DFT results

a-Ta3N5, one Ar atom, at one cell's bottleneck, in a ring of 5 Ta and 5 N atoms, centred 1.58 Å from the nearest atom of the undisturbed glass, closest contact Ar to N 2.49 Å
functional: r2SCAN+rVV10
remark: a learned potential made the glass; bonds of the glass change; a lower path may be missing
length of the activated jump: 5.3 Å
largest net host-atom displacement for the hop across the barrier: 2.0 Å
activation energy for that single hop out of the shallower well (coarser computational settings): 0.99 eV
barrier height of that single hop above the lower of its two minima, at coarser numerical settings: 5.49 eV

a-As2Se3, one CH4 molecule, at the limiting aperture of a single model cell, centered 2.14 Å from the closest atom of the undeformed glass, with a nearest contact of 2.55 Å from diffusant H to network As
functional: r2SCAN+rVV10
remark: a learned potential made the glass; one of the path's saddles is unconfirmed, so the barrier may be too low; a lower path may be missing
length of the activated jump: 1.7 Å
largest net host-atom displacement for the hop across the barrier: 0.6 Å
activation energy for that single hop out of the shallower well (coarser computational settings): 0.05 eV
barrier height of that single hop above the lower of its two minima, at coarser numerical settings: 0.22 eV

a-MgAl2O4, one Ne atom, at one cell's bottleneck, in a ring of 5 Al, 1 Mg and 6 O atoms, centred 1.8 Å from the nearest atom of the undisturbed glass, closest contact Ne to Mg 2.08 Å
functional: r2SCAN+rVV10
remark: a learned potential made the glass
length of the activated jump: 3.9 Å
largest net host-atom displacement for the hop across the barrier: 0.9 Å
activation energy for that single hop out of the shallower well (coarser computational settings): 0.40 eV
barrier height of that single hop above the lower of its two minima, at coarser numerical settings: 1.09 eV

CH2-bridged OSG (SiCOH) with CH2 at 25% of the bridging sites (modeled as Si32C16O48H32), one H2 molecule, at one cell's bottleneck, in a ring of 8 Si, 2 C and 6 O atoms, centred 2.17 Å from the nearest atom of the undisturbed glass, closest contact H to H 2.06 Å
functional: r2SCAN+rVV10
remark: the glass is a bond-switching model
length of the activated jump: 5.7 Å
largest net host-atom displacement for the hop across the barrier: 0.0 Å
activation energy for that single hop out of the shallower well (coarser computational settings): 0.40 eV
barrier height of that single hop above the lower of its two minima, at coarser numerical settings: 0.45 eV